Calculated properties

compound; case; theory; remark; intensity-weighted centroid of the harmonic frequencies [cm⁻¹]
Si(001)-2×1 with all other surface sites capped by H; band of the antisymmetric Si-H stretch of SiH3 bonded to Si (4 modes per cell) at the reacting site after the step Si2H6(g) → SiH3* + SiH3* (at the two atoms of one dimer (bare Si and bare Si)), cell area 2.4 nm²; rev-vdW-DF2; the product may have lower forms; 2143
AlN(0001) slab with its topmost Al atoms present as 75% Al–OH and 25% Al–H₂O; "band of the bend of OH bonded to Al (mixed with the torsion of OH2 bonded to Al; the higher in wavenumber of 2 such; 5 modes per cell), cell area 1.0 nm²"; rev-vdW-DF2; the slab has an unscreened polarization field; 916